First-principles data

## Pt4Te7 (P3m1)
r²SCAN+rVV10 results
volume per atom: 27.0 Å3/atom